Simulation summary

## clean Mo(110), C atom (bonded to 2 H and 2 C; one of 2 alike) of intact adsorbed tricarbonyl(1,3-cyclohexadiene)ruthenium, coverage 0.89 per nm²
r2SCAN+rVV10 results
shortest bond length C-H: 1.09 Å
longest bond length C-H: 1.10 Å
shortest bond length C-C: 1.51 Å
longest bond length C-C: 1.53 Å
height above the adsorbate-free surface's top heavy atom: 4.6 Å

## Si(100)-(2×1) with every dimer capped by one OH and one H, the OH groups aligned on one side of the row, C atom (bonded to 3 H and Al; one of 2 alike) of intact adsorbed AlMe2(OiPr), coverage 0.85 per nm²
r2SCAN+rVV10 results
shortest bond length C-H: 1.09 Å
longest bond length C-H: 1.10 Å
bond length C-Al: 1.96 Å
height above the adsorbate-free surface's top heavy atom: 0.7 Å

## Ru(0001) with a quarter monolayer of atomic oxygen adsorbed at hcp hollows in a (2×2) arrangement, C atom (bonded to 3 H and N; C-N 1.40 Å; one of 3 alike) of intact adsorbed Al(NMe2)3, coverage 0.99 per nm²
r2SCAN+rVV10 results
shortest bond length C-H: 1.09 Å
longest bond length C-H: 1.19 Å
height above the adsorbate-free surface's top heavy atom: 1.7 Å

## hydroxylated α-cristobalite SiO₂(101) (single silanols, 4.9 OH/nm²), C atom (in C3H7Cl2Si; bonded to 2 H and 2 C) of the adsorbed product of the step O-H* + Si(nPr)Cl3 → O-Si(nPr)Cl2* + HCl, coverage 0.61 per nm²
r2SCAN+rVV10 results
remark: the product may have lower forms
shortest bond length C-H: 1.09 Å
longest bond length C-H: 1.10 Å
shortest bond length C-C: 1.52 Å
longest bond length C-C: 1.54 Å
height above the adsorbate-free surface's top heavy atom: 1.3 Å

## hydroxylated monoclinic HfO2(-111), with 2.3 terminal OH and 2.3 bridging OH per nm², C atom (bonded to 3 H and Al; C-Al 1.95 Å) of intact adsorbed AlMe2Cl, coverage 0.76 per nm²
r2SCAN+rVV10 results
shortest bond length C-H: 1.09 Å
longest bond length C-H: 1.10 Å
height above the adsorbate-free surface's top heavy atom: 3.0 Å

## p(2×2)-O/Ir(111) (0.25 ML, fcc hollow), C atom (bonded to 3 H and O) of intact adsorbed SiMe3(OMe), coverage 0.98 per nm²
r2SCAN+rVV10 results
remark: a bond of the surface opens
shortest bond length C-H: 1.09 Å
longest bond length C-H: 1.10 Å
bond length C-O: 1.43 Å
height above the adsorbate-free surface's top heavy atom: 1.7 Å

## clean C54-TiSi₂(001) slab, C atom (in C2H6N; bonded to 3 H and N; one of 2 alike) of reacted Ta(NMe2)5 (split into C8H24N4Ta (on Si and Ti) and C2H6N (on Ti)), coverage 0.64 per nm²
r2SCAN+rVV10 results
remark: the thin slab distorts; the surface is metastable, as it has a lower form; other products may be lower
shortest bond length C-H: 1.09 Å
longest bond length C-H: 1.10 Å
bond length C-N: 1.45 Å
height above the adsorbate-free surface's top heavy atom: 2.8 Å

## bare RuAl(110) surface, C atom (bonded to 2 H, N and C) of intact adsorbed HNEtMe, coverage 1.00 per nm²
r2SCAN+rVV10 results
shortest bond length C-H: 1.09 Å
longest bond length C-H: 1.10 Å
bond length C-N: 1.48 Å
bond length C-C: 1.51 Å
height above the adsorbate-free surface's top heavy atom: 3.2 Å

## bare (0001) surface of α-Al₂O₃, C atom (in C6H18N3Zr; bonded to 3 H and N; C-N 1.45 Å) of reacted ZrCp(NMe2)3 (split into C6H18N3Zr (on Al and O) and C5H5 (on Al)), coverage 0.73 per nm²
r2SCAN+rVV10 results
remark: other products may be lower
shortest bond length C-H: 1.09 Å
longest bond length C-H: 1.10 Å
height above the adsorbate-free surface's top heavy atom: 2.8 Å

## clean Cu(111), C atom (in C2H5S; bonded to 2 H, C and S) of the adsorbed product of the step EtSH → SEt* + H* (EtSH dissociates at a bond to H), coverage 1.14 per nm²
r2SCAN+rVV10 results
remark: the product may have lower forms
shortest bond length C-H: 1.09 Å
longest bond length C-H: 1.10 Å
bond length C-C: 1.51 Å
bond length C-S: 1.86 Å
height above the adsorbate-free surface's top heavy atom: 3.0 Å

## bare AlN(101̄0) surface, C atom (in C2H6Al; bonded to 3 H and Al) of reacted AlMe3 (split into C2H6Al (on Al and N) and CH3 (on Al)), coverage 1.08 per nm²
r2SCAN+rVV10 results
remark: other products may be lower
shortest bond length C-H: 1.09 Å
longest bond length C-H: 1.10 Å
bond length C-Al: 1.95 Å
height above the adsorbate-free surface's top heavy atom: 2.9 Å

## β-Si₃N₄(0001) (6.0 NH₂/nm², 6.0 NH/nm²), C atom (in C2H9N2Si; bonded to 3 H and N; one of 2 alike) of the adsorbed product of the step N-SiH(NMe2)2* + NH3 → N-SiH(NH2)(NMe2)* + HNMe2 (earlier: SiH(NMe2)3 binds at N-H and loses NMe2 as HNMe2), coverage 0.67 per nm²
r2SCAN+rVV10 results
remark: the product may have lower forms
shortest bond length C-H: 1.09 Å
longest bond length C-H: 1.10 Å
bond length C-N: 1.45 Å
height above the adsorbate-free surface's top heavy atom: 2.9 Å

## OH-terminated amorphous InGaZnO₄ (6.9 OH nm⁻²), C atom (in C6H17N2OZr; bonded to 3 H and N; one of 2 alike) of the adsorbed product of the step O-Zr(NEtMe)3* + H2O → O-Zr(NEtMe)2(OH)* + HNEtMe (earlier: Zr(NEtMe)4 binds at O-H and loses NEtMe as HNEtMe), coverage 0.86 per nm²
r2SCAN+rVV10 results
remark: one small patch, and a learned potential made the glass; the surface is metastable, as it has a lower form; the product may have lower forms
shortest bond length C-H: 1.09 Å
longest bond length C-H: 1.10 Å
bond length C-N: 1.48 Å
height above the adsorbate-free surface's top heavy atom: 0.6 Å

## bare TiN(100) surface, C atom (in C2H6N; bonded to 3 H and N; one of 2 alike) of the adsorbed product of the step SiMe3(NMe2) → SiMe3* + NMe2*, coverage 0.86 per nm²
r2SCAN+rVV10 results
remark: the product may have lower forms
shortest bond length C-H: 1.10 Å
longest bond length C-H: 1.11 Å
bond length C-N: 1.44 Å
height above the adsorbate-free surface's top heavy atom: 2.9 Å

## adsorbate-free cubic-phase TaN(100) with structural distortion, C atom (in C3H9Si; bonded to 3 H and Si; one of 3 alike) of reacted SiMe3(NMe2) (split into C3H9Si (on N) and C2H6N (on Ta)), coverage 0.65 per nm²
r2SCAN+rVV10 results
remark: the thin slab distorts; the surface is metastable, as it has a lower form; other products may be lower
shortest bond length C-H: 1.09 Å
longest bond length C-H: 1.10 Å
bond length C-Si: 1.87 Å
height above the adsorbate-free surface's top heavy atom: 2.7 Å